When the Ag-In-Bi compound AgInBi2 (space group Immm) is calculated with PBE, the atomic volume is 28.6 Å³ per atom.
We ran Tersoff (force field) on Ge5 Si7 (space group Cm) (-0.5% biaxial strain parallel to (001)) and found that its atomic volume is 20.9 Å³ per atom.